DFT results

rhombohedral Sc6WO12 in R-3, no. 148, +2% [1-100] uniaxial strain, lateral dimensions fixed | SCAN0 | calculated smallest direct gap: 5.824 eV